Relaxed structures from a DFT study of Au on Ge's site at the 90° Shockley partial in Ge (Fd-3m)

They can include metastable forms and reference structures, such as a clean host or a free molecule. Learned potentials proposed many of the starting structures, and made any amorphous part.

The defect in the dipole's cell (AuGe575, charge -1), relaxed in r2SCAN:
576
Lattice="19.6782 -19.7375 0.0104 21.9969 19.7375 -0.0297 0 0 16.0607" pbc="T T T"
Ge 20.501 -16.857 0.016
Ge 22.783 -16.021 0.014
Ge 15.736 -13.56 0.013
Ge 22.694 -13.563 0.01
Ge 18.054 -12.735 0.014
Ge 24.973 -12.699 0.007
Ge 11.009 -10.29 0.017
Ge 18.024 -10.267 0.01
Ge 24.949 -10.256 0.003
Ge 20.346 -9.449 0.007
Ge 20.381 -6.986 0.007
Ge 27.275 -7 -0.006
Ge 15.738 -6.157 0
Ge 22.706 -6.166 0.001
Ge 29.586 -6.209 0.028
Ge 8.61 -6.143 0.009
Ge 15.847 -3.689 -0.002
Ge 3.821 -2.878 0.021
Ge 18.223 -2.879 -0.007
Ge 18.533 -0.425 0.005
Ge 1.123 0.413 0.032
Ge 35.525 2.825 0.007
Ge 7.672 2.91 -0.004
Ge 21.158 2.869 -0.003
Ge 14.359 3.016 0.015
Ge 30.616 3.605 0.047
Ge 23.506 3.699 -0.007
Ge 37.826 3.711 -0.001
Ge 16.661 3.766 0.001
Ge 30.647 6.104 0.018
Ge 16.717 6.203 0.005
Ge 23.61 6.162 -0.004
Ge 32.999 6.944 -0.01
Ge 12.166 7.018 -0.014
Ge 19.023 7.007 -0.003
Ge 25.951 6.976 -0.005
Ge 12.157 9.434 -0.005
Ge 25.978 9.446 -0.005
Ge 19.039 9.456 0
Ge 14.444 10.266 0.02
Ge 21.343 10.282 -0.008
Ge 28.312 10.264 0.009
Ge 14.401 12.704 0.04
Ge 21.304 12.74 -0.009
Ge 28.285 12.741 -0.004
Ge 16.697 13.509 -0.017
Ge 23.609 13.566 -0.012
Ge 23.514 16.025 -0.014
Ge 18.88 16.834 -0.016
Ge 29.642 -3.761 0.121
Ge 3.489 -0.416 0.083
Ge 7.949 0.444 0.073
Ge 31.944 -2.987 0.186
Ge 13.929 0.638 0.273
Ge 32.485 -0.637 0.698
Ge 11.609 0.643 1.304
Ge 34.796 -0.627 1.733
Ge 11.045 2.994 1.843
Ge 12.2 -6.08 1.942
Ge 12.239 -3.577 1.873
Ge 28.806 -0.435 1.948
Ge 24.351 0.4 1.926
Ge 8.717 7.061 1.938
Ge 17.046 -16.852 2.024
Ge 19.34 -16.014 2.025
Ge 19.236 -13.557 2.019
Ge 26.125 -13.531 1.999
Ge 14.505 -12.791 2.019
Ge 21.538 -12.732 2.015
Ge 14.503 -10.294 2.01
Ge 21.506 -10.274 2.011
Ge 28.378 -10.255 1.983
Ge 16.843 -9.461 2.019
Ge 30.695 -9.508 2.008
Ge 9.838 -9.431 2.026
Ge 23.809 -9.44 2.011
Ge 30.683 -7.091 2.019
Ge 16.88 -6.981 2.021
Ge 23.84 -6.988 2.009
Ge 9.844 -6.922 2.013
Ge 19.226 -6.169 2.015
Ge 26.151 -6.173 2
Ge 5.027 -3.688 2.035
Ge 19.347 -3.701 2.01
Ge 26.248 -3.718 1.999
Ge 35.235 -3.015 2.022
Ge 21.703 -2.878 1.989
Ge 7.351 -2.829 2.044
Ge 14.687 -2.817 1.983
Ge 21.979 -0.421 1.983
Ge 17.5 0.424 2.035
Ge 39.367 0.42 1.991
Ge 4.263 2.884 2.015
Ge 17.721 2.883 2.013
Ge 24.663 2.857 1.988
Ge 34.17 3.536 2.001
Ge 20.044 3.705 2.007
Ge 27.053 3.658 1.984
Ge 6.508 3.764 1.981
Ge 13.276 3.887 2.001
Ge 27.125 6.139 1.995
Ge 34.159 6.058 1.993
Ge 20.144 6.164 2.005
Ge 13.301 6.29 2.017
Ge 29.488 6.934 2.04
Ge 15.606 7.039 2.013
Ge 22.464 6.995 2.002
Ge 29.504 9.436 2.016
Ge 15.602 9.469 2.023
Ge 22.493 9.458 2.003
Ge 17.896 10.282 2.009
Ge 24.814 10.285 1.999
Ge 17.849 12.727 2.005
Ge 24.785 12.751 1.999
Ge 20.139 13.555 2
Ge 27.108 13.582 2.003
Ge 20.042 16.006 1.991
Ge 22.322 16.846 1.993
Ge 22.014 19.309 2.005
Ge 32.966 -6.279 2.107
Ge 28.55 -2.896 2.073
Ge 15.185 -0.387 2.082
Ge 4.665 0.432 2.089
Ge 31.709 2.77 2.116
Ge 32.977 -3.854 2.187
Ge 7.08 -0.359 2.197
Ge 31.1 0.362 2.423
Ge 11.746 -0.361 3.608
Ge 35.759 0.354 3.834
Ge 11.135 -2.767 3.909
Ge 38.173 -0.437 3.94
Ge 27.664 0.395 3.925
Ge 9.888 3.849 3.862
Ge 9.873 6.271 3.922
Ge 20.512 -16.851 4.033
Ge 22.791 -16.011 4.032
Ge 15.727 -13.582 4.021
Ge 22.691 -13.56 4.023
Ge 18.048 -12.75 4.023
Ge 24.979 -12.73 4.016
Ge 11.006 -10.299 4.028
Ge 18.024 -10.282 4.021
Ge 24.942 -10.286 4.014
Ge 20.345 -9.46 4.018
Ge 27.235 -9.469 3.998
Ge 13.335 -9.425 4.009
Ge 20.381 -6.998 4.016
Ge 27.235 -7.041 4.009
Ge 13.354 -6.921 3.985
Ge 29.546 -6.313 4.018
Ge 22.701 -6.169 4.014
Ge 8.681 -6.052 4.031
Ge 15.718 -6.129 4.026
Ge 29.581 -3.906 4.008
Ge 22.805 -3.711 4.004
Ge 15.8 -3.648 4.03
Ge 8.67 -3.533 4.024
Ge 3.79 -2.889 4.033
Ge 18.199 -2.863 4.021
Ge 25.123 -2.886 3.997
Ge 3.472 -0.424 4.039
Ge 25.354 -0.427 3.978
Ge 1.146 0.423 4.014
Ge 20.883 0.413 4.028
Ge 28.159 2.826 4.03
Ge 35.486 2.826 3.981
Ge 14.3 2.899 3.982
Ge 21.169 2.87 4.01
Ge 7.622 3.011 4.015
Ge 16.609 3.714 4.018
Ge 23.518 3.697 3.997
Ge 37.808 3.686 3.99
Ge 16.696 6.17 4.021
Ge 23.62 6.167 4.003
Ge 32.997 6.929 4.011
Ge 19.007 6.984 4.013
Ge 25.961 6.995 3.996
Ge 12.162 7.063 4.018
Ge 19.028 9.437 4.013
Ge 12.153 9.481 4.028
Ge 25.995 9.472 4.002
Ge 14.463 10.245 4.045
Ge 21.332 10.271 4.013
Ge 28.335 10.304 4.013
Ge 21.292 12.729 4.012
Ge 28.333 12.798 4.006
Ge 16.711 13.523 4.03
Ge 23.596 13.553 4.007
Ge 23.491 16.01 4.003
Ge 18.904 16.849 4.005
Ge 36.343 -3.772 4.053
Ge 18.51 -0.41 4.082
Ge 14.043 0.439 4.064
Ge 30.605 3.584 4.148
Ge 30.642 6.088 4.08
Ge 14.441 12.667 4.082
Ge 31.804 -3.001 4.194
Ge 8.049 0.623 4.301
Ge 31.232 -0.647 4.721
Ge 10.361 0.634 5.341
Ge 28.909 -0.633 5.734
Ge 28.479 -3.016 5.938
Ge 39.345 0.409 5.948
Ge 10.924 2.974 5.87
Ge 17.015 -16.863 6.034
Ge 19.318 -16.029 6.037
Ge 19.223 -13.568 6.034
Ge 26.123 -13.515 6.039
Ge 14.552 -12.739 6.027
Ge 21.528 -12.743 6.032
Ge 14.528 -10.26 6.013
Ge 21.494 -10.286 6.029
Ge 28.384 -10.263 6.002
Ge 23.798 -9.46 6.021
Ge 30.684 -9.467 6.04
Ge 9.837 -9.438 6.036
Ge 16.862 -9.445 6.025
Ge 16.895 -6.976 6.021
Ge 23.82 -7.011 6.023
Ge 9.844 -6.933 6.034
Ge 19.238 -6.166 6.023
Ge 26.125 -6.207 6.016
Ge 12.195 -6.089 6.01
Ge 26.184 -3.769 6.007
Ge 5.01 -3.71 6.03
Ge 19.352 -3.704 6.02
Ge 12.228 -3.587 5.985
Ge 21.7 -2.875 6.018
Ge 35.171 -2.92 6.032
Ge 7.314 -2.825 6.02
Ge 34.887 -0.451 5.956
Ge 21.994 -0.422 6.029
Ge 24.328 0.42 6.011
Ge 4.269 2.897 6.029
Ge 17.709 2.874 6.028
Ge 24.638 2.876 6.017
Ge 13.236 3.733 5.997
Ge 20.042 3.696 6.018
Ge 27.003 3.71 6.009
Ge 34.312 3.668 6.025
Ge 6.52 3.788 6.043
Ge 34.23 6.145 6.014
Ge 13.268 6.178 6.008
Ge 20.142 6.159 6.021
Ge 27.104 6.175 6.012
Ge 8.732 7.042 5.956
Ge 15.57 6.993 6.032
Ge 22.467 6.982 6.015
Ge 29.461 6.976 6.049
Ge 22.493 9.446 6.017
Ge 29.495 9.462 6.027
Ge 17.887 10.248 6.025
Ge 24.815 10.268 6.016
Ge 17.852 12.691 6.028
Ge 24.78 12.735 6.012
Ge 20.134 13.556 6.021
Ge 27.1 13.562 6.013
Ge 20.045 16.014 6.023
Ge 22.328 16.85 6.016
Ge 22.032 19.318 5.985
Ge 30.671 -7.046 6.057
Ge 32.967 -6.266 6.094
Ge 14.645 -2.817 6.067
Ge 6.802 -0.388 6.13
Ge 4.498 0.43 6.07
Ge 17.331 0.428 6.094
Ge 31.989 2.807 6.135
Ge 15.584 9.435 6.055
Ge 32.958 -3.842 6.153
Ge 14.904 -0.35 6.204
Ge 32.608 0.392 6.435
Ge 10.23 -0.393 7.621
Ge 27.949 0.379 7.828
Ge 29.604 -3.735 7.943
Ge 10.854 -2.804 7.916
Ge 25.537 -0.436 7.949
Ge 36.029 0.38 7.933
Ge 9.89 3.833 7.91
Ge 20.501 -16.857 8.046
Ge 22.783 -16.02 8.044
Ge 15.734 -13.562 8.042
Ge 22.694 -13.562 8.039
Ge 18.052 -12.736 8.043
Ge 24.973 -12.697 8.036
Ge 11.009 -10.289 8.045
Ge 18.023 -10.268 8.039
Ge 24.949 -10.255 8.033
Ge 20.345 -9.45 8.036
Ge 13.347 -9.45 8.024
Ge 27.249 -9.436 8.01
Ge 13.382 -6.962 8.001
Ge 20.38 -6.987 8.036
Ge 27.272 -6.995 8.025
Ge 15.739 -6.158 8.033
Ge 22.705 -6.165 8.033
Ge 8.61 -6.143 8.04
Ge 36.293 -3.795 8.031
Ge 8.528 -3.667 8.028
Ge 15.848 -3.689 8.034
Ge 22.826 -3.703 8.027
Ge 18.224 -2.879 8.034
Ge 25.165 -2.887 8.03
Ge 18.534 -0.426 8.04
Ge 38.333 -0.435 7.99
Ge 20.87 0.414 8.021
Ge 28.208 2.839 7.964
Ge 35.522 2.822 8.035
Ge 7.672 2.911 8.025
Ge 21.159 2.868 8.031
Ge 14.36 3.015 8.047
Ge 23.507 3.698 8.03
Ge 37.824 3.708 8.026
Ge 16.662 3.765 8.033
Ge 30.649 6.104 8.038
Ge 16.718 6.202 8.039
Ge 23.611 6.161 8.029
Ge 9.864 6.253 7.964
Ge 32.999 6.945 8.018
Ge 12.163 7.026 8.007
Ge 19.024 7.007 8.03
Ge 25.952 6.975 8.033
Ge 12.151 9.445 8.019
Ge 25.979 9.445 8.029
Ge 19.039 9.456 8.036
Ge 21.344 10.282 8.026
Ge 28.312 10.263 8.04
Ge 21.304 12.739 8.026
Ge 28.286 12.741 8.027
Ge 16.692 13.508 8.025
Ge 23.61 13.565 8.022
Ge 23.515 16.024 8.022
Ge 18.871 16.833 8.028
Ge 29.575 -6.183 8.056
Ge 3.822 -2.878 8.053
Ge 3.489 -0.415 8.113
Ge 1.123 0.414 8.065
Ge 7.95 0.444 8.102
Ge 30.621 3.607 8.061
Ge 14.442 10.265 8.062
Ge 14.396 12.703 8.113
Ge 31.912 -2.984 8.185
Ge 13.93 0.637 8.305
Ge 32.473 -0.634 8.713
Ge 11.609 0.645 9.334
Ge 34.777 -0.631 9.761
Ge 12.239 -3.577 9.905
Ge 28.823 -0.447 9.933
Ge 11.044 2.996 9.872
Ge 19.234 -13.557 10.047
Ge 26.12 -13.538 10.028
Ge 14.508 -12.787 10.049
Ge 21.536 -12.734 10.045
Ge 14.507 -10.291 10.04
Ge 21.505 -10.274 10.039
Ge 28.372 -10.266 10.012
Ge 16.846 -9.459 10.05
Ge 30.68 -9.495 10.027
Ge 23.808 -9.442 10.041
Ge 23.849 -6.986 10.036
Ge 9.844 -6.924 10.042
Ge 19.231 -6.168 10.047
Ge 26.16 -6.167 10.038
Ge 12.2 -6.081 9.973
Ge 26.334 -3.708 10.021
Ge 21.713 -2.882 10.043
Ge 28.665 -2.905 9.96
Ge 14.687 -2.817 10.017
Ge 21.99 -0.424 10.019
Ge 24.365 0.396 9.968
Ge 39.359 0.42 10.021
Ge 4.26 2.88 10.045
Ge 17.722 2.881 10.045
Ge 24.67 2.853 10.023
Ge 34.174 3.547 10.028
Ge 27.066 3.637 10.02
Ge 20.045 3.704 10.04
Ge 6.506 3.76 10.009
Ge 13.273 3.895 10.028
Ge 27.132 6.123 10.028
Ge 34.164 6.065 10.022
Ge 20.145 6.162 10.037
Ge 13.296 6.299 10.043
Ge 15.603 7.039 10.046
Ge 22.465 6.993 10.035
Ge 8.713 7.054 9.963
Ge 29.506 9.429 10.045
Ge 22.495 9.456 10.036
Ge 17.892 10.284 10.042
Ge 24.816 10.282 10.033
Ge 17.846 12.728 10.044
Ge 24.788 12.748 10.032
Ge 20.136 13.555 10.034
Ge 27.11 13.581 10.034
Ge 20.036 16.006 10.029
Ge 22.316 16.845 10.026
Ge 22.007 19.306 10.033
Ge 17.043 -16.852 10.053
Ge 19.337 -16.016 10.055
Ge 9.838 -9.433 10.055
Ge 30.622 -7.075 10.084
Ge 16.884 -6.98 10.052
Ge 5.029 -3.688 10.066
Ge 19.355 -3.701 10.053
Ge 35.157 -3.029 10.057
Ge 7.353 -2.828 10.074
Ge 15.185 -0.387 10.115
Ge 4.665 0.43 10.119
Ge 17.5 0.423 10.069
Ge 31.718 2.792 10.132
Ge 29.492 6.925 10.068
Ge 15.598 9.468 10.061
Ge 32.908 -6.261 10.157
Ge 7.081 -0.358 10.227
Ge 32.855 -3.831 10.253
Ge 31.09 0.401 10.425
Ge 11.744 -0.359 11.638
Ge 11.133 -2.766 11.94
Ge 35.746 0.359 11.861
Ge 9.886 3.849 11.892
Ge 24.956 -12.766 12.046
Ge 24.907 -10.335 12.043
Ge 20.35 -9.459 12.049
Ge 27.191 -9.543 12.027
Ge 13.337 -9.424 12.039
Ge 27.181 -7.141 12.035
Ge 20.391 -6.996 12.047
Ge 13.355 -6.92 12.016
Ge 22.714 -6.169 12.045
Au 29.515 -3.951 11.967
Ge 22.865 -3.714 12.041
Ge 25.209 -2.904 12.032
Ge 25.385 -0.444 12.012
Ge 38.161 -0.434 11.97
Ge 27.707 0.336 11.957
Ge 1.14 0.416 12.043
Ge 35.483 2.833 12.01
Ge 14.296 2.905 12.011
Ge 21.173 2.869 12.042
Ge 7.62 3.011 12.044
Ge 16.607 3.713 12.047
Ge 23.523 3.695 12.03
Ge 37.807 3.689 12.02
Ge 23.623 6.164 12.035
Ge 9.87 6.271 11.951
Ge 33 6.931 12.041
Ge 19.005 6.984 12.043
Ge 25.968 6.981 12.03
Ge 12.155 7.072 12.045
Ge 19.028 9.437 12.043
Ge 25.999 9.461 12.034
Ge 21.332 10.27 12.043
Ge 28.338 10.298 12.043
Ge 21.294 12.728 12.041
Ge 28.334 12.794 12.036
Ge 23.598 13.554 12.037
Ge 23.493 16.011 12.031
Ge 18.874 16.849 12.031
Ge 20.502 -16.862 12.062
Ge 22.779 -16.028 12.063
Ge 15.729 -13.579 12.051
Ge 22.673 -13.583 12.053
Ge 18.05 -12.748 12.053
Ge 11.007 -10.298 12.058
Ge 18.027 -10.281 12.051
Ge 29.428 -6.353 12.076
Ge 8.681 -6.054 12.061
Ge 15.72 -6.129 12.056
Ge 36.302 -3.767 12.08
Ge 15.801 -3.648 12.063
Ge 8.67 -3.534 12.054
Ge 3.792 -2.889 12.062
Ge 18.201 -2.864 12.057
Ge 3.469 -0.426 12.068
Ge 18.514 -0.41 12.114
Ge 14.04 0.443 12.093
Ge 20.889 0.412 12.06
Ge 28.178 2.783 12.064
Ge 30.646 6.083 12.111
Ge 16.694 6.167 12.051
Ge 12.136 9.49 12.053
Ge 14.447 10.255 12.074
Ge 14.417 12.68 12.111
Ge 16.692 13.527 12.061
Ge 30.616 3.578 12.181
Ge 31.685 -2.858 12.262
Ge 8.049 0.623 12.331
Ge 31.268 -0.512 12.759
Ge 10.36 0.636 13.372
Ge 28.969 -0.672 13.785
Ge 10.922 2.977 13.901
Ge 14.534 -10.253 14.044
Ge 28.38 -10.276 14.031
Ge 26.136 -6.22 14.038
Ge 12.194 -6.089 14.04
Ge 26.334 -3.785 14.02
Ge 19.369 -3.704 14.048
Ge 12.226 -3.587 14.015
Ge 21.725 -2.879 14.04
Ge 7.314 -2.825 14.05
Ge 34.888 -0.438 13.993
Ge 24.343 0.413 14.034
Ge 39.342 0.411 13.974
Ge 24.645 2.869 14.047
Ge 13.232 3.739 14.027
Ge 20.041 3.697 14.046
Ge 27.019 3.68 14.042
Ge 13.263 6.184 14.036
Ge 20.142 6.16 14.049
Ge 27.113 6.153 14.046
Ge 34.239 6.161 14.045
Ge 8.729 7.032 13.99
Ge 22.467 6.983 14.044
Ge 22.494 9.446 14.046
Ge 24.816 10.267 14.043
Ge 17.852 12.692 14.047
Ge 24.782 12.734 14.04
Ge 20.133 13.556 14.045
Ge 27.101 13.562 14.042
Ge 20.041 16.014 14.039
Ge 22.325 16.85 14.039
Ge 22.029 19.316 14.015
Ge 17.013 -16.862 14.065
Ge 19.316 -16.03 14.068
Ge 19.222 -13.568 14.066
Ge 26.119 -13.522 14.069
Ge 14.56 -12.729 14.058
Ge 21.526 -12.746 14.063
Ge 21.494 -10.287 14.062
Ge 23.798 -9.464 14.051
Ge 30.681 -9.481 14.085
Ge 9.837 -9.44 14.068
Ge 16.867 -9.441 14.055
Ge 30.635 -7.067 14.059
Ge 16.901 -6.973 14.051
Ge 23.826 -7.012 14.057
Ge 9.844 -6.935 14.065
Ge 19.244 -6.164 14.052
Ge 32.922 -6.244 14.106
Ge 5.011 -3.711 14.058
Ge 28.694 -3.089 14.093
Ge 35.131 -2.912 14.061
Ge 14.641 -2.816 14.096
Ge 22.006 -0.425 14.058
Ge 4.497 0.427 14.099
Ge 17.33 0.429 14.123
Ge 4.266 2.893 14.059
Ge 17.709 2.874 14.057
Ge 34.326 3.689 14.058
Ge 6.517 3.783 14.074
Ge 15.568 6.994 14.059
Ge 29.465 6.969 14.082
Ge 15.58 9.435 14.075
Ge 29.496 9.456 14.059
Ge 17.884 10.249 14.051
Ge 32.891 -3.811 14.152
Ge 6.801 -0.388 14.16
Ge 14.902 -0.348 14.232
Ge 32.005 2.843 14.188
Ge 32.635 0.449 14.51
Ge 10.229 -0.393 15.651
Ge 10.852 -2.804 15.946
Ge 27.959 0.348 15.859
Ge 9.889 3.832 15.944
Ge 27.251 -9.441 16.039
Ge 13.382 -6.962 16.031
Ge 36.303 -3.793 16.038
Ge 22.853 -3.706 16.045
Ge 25.205 -2.895 16.014
Ge 25.543 -0.44 15.981
Ge 38.341 -0.434 16.021
Ge 20.869 0.415 16.042
Ge 36.042 0.386 15.963
Ge 28.209 2.818 16.018
Ge 9.864 6.252 15.998
Ge 13.347 -9.45 16.054
Ge 8.527 -3.668 16.058
